Formula, Symmetry, Case, Functional, Remark, Result
"aqueous cleavage of the Si-Si bond of SiH(OH)-Si on an edge of a ten-atom cage cut from silicon and capped with H, as on a (100) face (a cluster model of silicon) by acid hydrolysis with H3O⁺", -, "3 further explicit waters, etchant at 1 mol/L, an alternative to the lowest path found, direct path with no adduct", ωB97M-V/SMD//B3LYP-D4, "this method missed its lab check; probably too high, as the hydronium must stay beside the bond", Gibbs energy barrier at 25 °C (largest rise from the reactants or any minimum reached first) 143.1 kJ/mol
amorphous InGaZnO₄ with a low mass density of 4.75 g cm⁻³, -, "O atom (neighbours Ga at 1.86 Å (which has 4 O), Zn at 2.00 Å (3 O), Zn at 2.06 Å (4 O), In at 2.32 Å (6 O)), defect-free, quenched sample 8, 1 eV broadening, energy scale calibrated to ZnO's measured peak", LAK with a full core hole on r2SCAN geometries, not checked against measurements; a learned potential made the glass, peak cross-section of the O K-edge absorption (the only peak) 1.17 Mb
ZrSi₂ (zirconium disilicide), Cmcm, "O interstitial migration, at the highest saddle for diffusion in three dimensions, O next to 1 Si and 2 Zr", DFT-r2SCAN, "rough, from a coarse k-mesh", relaxation volume 14.7 Å³
"Si(110), with one H on each top Si atom", -, "etch step (*Si)(*SiH)2Si• + CF4(g) → (*Si)(*SiH)2SiF + CF3(g) (the dangling bond taking F from CF4), 1.25 nm² cell", rev-vdW-DF2//r2SCAN+rVV10, r2SCAN+rVV10 missed its lab check on barriers; semilocal DFT tends to lower or remove radicals' barriers, "activation barrier (from the adsorbed state) 1.04 eV; transition-state energy (relative to the separated reactants) 0.91 eV; reverse barrier (from the adsorbed products) 1.32 eV; overall barrier (largest rise from any state to a later one, desorption included) 1.04 eV"
gaseous SiI(OMe)2, -, name: iododimethoxosilicon, binary-encounter-Bethe (BEB) theory on G0W0 levels//ωB97X-D3(BJ), not checked against measurements, total electron-impact ionization cross section at 70 eV 17.8 Å²; total electron-impact ionization cross section at 100 eV 17.1 Å²; total electron-impact ionization cross section at 200 eV 13.4 Å²; total electron-impact ionization cross section at 500 eV 7.78 Å²; total electron-impact ionization cross section at 1000 eV 4.70 Å²
the first transition state in the aqueous oxidation of the Si-Ge bond of Si(GeH3)3-GeH3 (a cluster model of SiGe) by H2O2 with NH3, -, "3 further explicit waters, etchant at 1 mol/L, its parts already together, multistep oxidation; at this point: Si-O forms", ωB97M-V/SMD//B3LYP-D4, -, Si-Ge Wiberg bond order (bond to the leaving group) 0.96; intrinsic atomic orbital charge on the central Si 0.18 e; intrinsic atomic orbital charge on the leaving Ge 0.24 e; Si-O Wiberg bond order (forming bond) 0.19
gas-phase dissociative ionization e⁻ + BMe2(CH2Ph) → BMe2⁺ + CH2Ph + 2 e⁻, -, -, r2SCAN-D4//ωB97X-D3(BJ), not checked against measurements, thermochemical threshold energy at 0 K 9.63 eV
CuI (copper monoiodide), F4̄3m, "in shear on (111) along [1-10], other stresses relaxed", DFT-r2SCAN, -, stiffness of the softest long-wavelength acoustic wave (at 35% shear strain) 1.4 GPa